Computed values

* the reaction Al(C2H5)3I* → Al(C2H5)2I* + C2H5* on Al/Sc-terminated Al3Sc(111): RPBE//rev-vdW-DF2 (remark: no saddle, as the path falls straight to the products) energy barrier of the proposed pathway from the adsorbed reactant 0.54 eV
* reaction Ti(CH3C(CH2)CH3)CpCl2* → TiCpCl2* + CH3C(CH2)CH3* on Al-terminated γ-TiAl(110): rev-vdW-DF2 (remark: this method missed its lab check; no saddle, as the path falls straight to the products) energy barrier of the proposed pathway from the adsorbed reactant 0.17 eV
* reaction Ni(CH3C(O)CC(CH3)O)(acac)* → Ni(acac)* + CH3C(O)CC(CH3)O* on Al/Ni-terminated NiAl(110), acac: acetylacetonate: rev-vdW-DF2 (remark: this method missed its lab check; no saddle was found on the path) energy barrier of the proposed pathway from the adsorbed reactant 0.25 eV
* the reaction MoOF4* → MoF4* + O* on Mo(321): r²SCAN+rVV10//rev-vdW-DF2 (remark: the same calculation in rev-vdW-DF2 missed its lab check; it probably has a faster way to split; no saddle, as the path falls straight to the products) energy barrier of the proposed pathway from the adsorbed reactant 0.12 eV, maximum energy along the proposed reaction path, relative to the gas-phase reactant -4.96 eV
* dissociation of adsorbed Rh(cyclo[CCHCHCHCH])(CH₂CHCHCH₂) into Rh(CH₂CHCHCH₂)* and cyclo[CCHCHCHCH]* on Rh(211): rev-vdW-DF2 (remark: this method missed its lab check; no saddle, and the path may rise further) energy barrier of the proposed pathway from the adsorbed reactant 0.52 eV
* BHOC(CH₃)(CHC(CH₃)(O))* → BOC(CH₃)(CHC(CH₃)(O))* + H* on Ir(111): RPBE//rev-vdW-DF2 (remark: no saddle, as the path falls straight to the products) energy barrier of the proposed pathway from the adsorbed reactant 0.37 eV
* loss of the CH₃CH(CH₃)NCHCNCH(CH₃)CH₃ ligand from Ni(CH₃CH(CH₃)NCHCNCH(CH₃)CH₃)* to give Ni* + CH₃CH(CH₃)NCHCNCH(CH₃)CH₃* on the Si termination of NiSi₂(111): r²SCAN+rVV10//rev-vdW-DF2 (remark: the same calculation in rev-vdW-DF2 missed its lab check; no saddle, as the path falls straight to the products) energy barrier of the proposed pathway from the adsorbed reactant 0.44 eV
* reaction O2* → 2 O* on Ru(0001) precovered with 2.0 tmm per nm², 1.02 nm² cell, tmm: trimethylenemethane: optB88-vdW//rev-vdW-DF2 (remark: the same calculation in rev-vdW-DF2 missed its lab check on clean surfaces' barriers; an adsorbed state may be short-lived; it may split as it lands; no saddle, as the path falls straight to the products; the top lies below the separated reactants or products) energy barrier of the proposed pathway from the adsorbed reactant -0.05 eV
* formation of N(CH₃)₂* and SiF* from SiFN(CH₃)₂* on (101̄1)-oriented hexagonal MoSi₂ with a terminating Si layer: rev-vdW-DF2 (remark: this method missed its lab check; no saddle was found on the path) energy barrier of the proposed pathway from the adsorbed reactant 0.55 eV
* the reaction Ti(HI)NI3* → TiNI3* + HI* on N/Ti-terminated TiN(100): rev-vdW-DF2 (remark: this method missed its lab check; no saddle was found on the path) energy barrier of the proposed pathway from the adsorbed reactant 0.11 eV
* the reaction AlCpCl* → AlCl* + (Cp)* on Al-terminated RuAl(100): r²SCAN+rVV10//rev-vdW-DF2 (remark: the same calculation in rev-vdW-DF2 missed its lab check; no saddle, and the path may rise further) energy barrier of the proposed pathway from the adsorbed reactant 0.69 eV
* SiH₂Cl₂* dissociation into SiH₂Cl* + Cl* on ScSi(010) (Sc/Si termination, c < a < b setting): optB88-vdW//rev-vdW-DF2 (remark: the same calculation in rev-vdW-DF2 missed its lab check; it probably has a faster way to split; no saddle was found on the path) energy barrier of the proposed pathway from the adsorbed reactant 0.00 eV, maximum energy along the proposed reaction path, relative to the gas-phase reactant -2.46 eV
* reaction Ti(N(CH3)2)3(Cp)* → Ti(cyclo[CCHCHCHCH])(N(CH3)2)3* + H* on Si-terminated C54-TiSi2(111): rev-vdW-DF2 (remark: this method missed its lab check; the surface itself rearranges; no saddle, as the path falls straight to the products) energy barrier of the proposed pathway from the adsorbed reactant 1.02 eV, maximum energy along the proposed reaction path, relative to the gas-phase reactant -0.21 eV
* reaction Cu(hfac)(cod)* → Cu(cod)* + hfac* on Cu(111), cod: 1,5-cyclooctadiene, hfac: hexafluoroacetylacetonate: rev-vdW-DF2 (remark: this method missed its lab check; no saddle was found on the path) energy barrier of the proposed pathway from the adsorbed reactant 0.10 eV, maximum energy along the proposed reaction path, relative to the gas-phase reactant -0.93 eV
* reaction Si2H6* → SiH3SiH2* + H* on Ni/Si-terminated NiSi(111) precovered with 1.9 acac per nm², 1.54 nm² cell, acac: acetylacetonate: optB88-vdW//rev-vdW-DF2 (remark: the same calculation in rev-vdW-DF2 missed its lab check on clean surfaces' barriers; getting through the layer probably has a higher barrier; no saddle, as the path falls straight to the products) energy barrier of the proposed pathway from the adsorbed reactant 0.12 eV, proposed-path peak energy vs. separately adsorbed products 1.08 eV, maximum energy along the proposed reaction path, relative to the gas-phase reactant -0.46 eV
* Al(CH₃CH(CH₂)CH₃)3Cl* → Al(CH₃CH(CH₂)CH₃)2Cl* + CH₃CH(CH₂)CH₃* on the Al-terminated Al₃Ti(110) surface: RPBE//rev-vdW-DF2 (remark: no saddle, as the path falls straight to the products) energy barrier of the proposed pathway from the adsorbed reactant 0.40 eV